Calculated properties

compound; case; functional; DOS near EF (about ±0.4 eV) [states/eV per atom]
fcc Pd; Sb_{Pd}, 1-in-27 replacement; r2SCAN-L; 1.518